## Au₂CuIn in I4̄m2
r2SCAN results
states at Fermi level with spin-orbit coupling: 0.28 per eV per atom

## Ta₂Nb₃B₆ in Cmmm
r2SCAN results
states at Fermi level with spin-orbit coupling: 0.26 per eV per atom
cohesive energy with spin-orbit coupling: 7.33 eV/atom

## Sn₄SbTeSe₂ in P2/m
r2SCAN+rVV10 results
states at Fermi level with spin-orbit coupling: 0.38 per eV per atom

## Pt₂AlSi in P4mm
r2SCAN results
states at Fermi level with spin-orbit coupling: 0.30 per eV per atom
cohesive energy with spin-orbit coupling: 5.41 eV/atom

## RhPdAuSn in F4̄3m
r2SCAN results
states at Fermi level with spin-orbit coupling: 0.55 per eV per atom

## Hf₂Pd₉In in P4/mmm
r2SCAN results
states at Fermi level with spin-orbit coupling: 0.20 per eV per atom

## In₂Te in Cmcm
r2SCAN+rVV10 results
states at Fermi level with spin-orbit coupling: 0.30 per eV per atom

## Ni2RhPtGe2 in P4mm
r2SCAN results
states at Fermi level with spin-orbit coupling: 0.41 per eV per atom

## Ce₃MnBi₅ in P6₃/mcm
r2SCAN+rVV10 results
states at Fermi level with spin-orbit coupling: 0.62 per eV per atom

## Ac₃Al₄Sn₂ in C2/m
r2SCAN results
states at Fermi level with spin-orbit coupling: 0.33 per eV per atom

## Pd3Au3Al in Cmmm
r2SCAN results
states at Fermi level with spin-orbit coupling: 0.29 per eV per atom

## Sr₂Pt₅Si₃ in Ibam
r2SCAN results
states at Fermi level with spin-orbit coupling: 0.37 per eV per atom

## Au₂Bi₂Sb in R3̄m
r2SCAN+rVV10 results
states at Fermi level with spin-orbit coupling: 0.48 per eV per atom

## ZrTaCo₂ in Amm2
r2SCAN results
states at Fermi level with spin-orbit coupling: 0.73 per eV per atom
cohesive energy with spin-orbit coupling: 5.76 eV/atom

## YAuAl₂ in Cmcm
r2SCAN results
states at Fermi level with spin-orbit coupling: 0.26 per eV per atom

## Zr6PdTe2 in P-62m
r2SCAN results
states at Fermi level with spin-orbit coupling: 0.50 per eV per atom